Calculated properties

| Compound | Symmetry | Method | Result |
|---|---|---|---|
| hexagonal MnO | P6₃/m | r²SCAN+U | computed Eg (direct) 1.15 eV |
| triclinic NiGeWO₆ | P1 | r²SCAN+U | V/N 11.8 A^3/atom |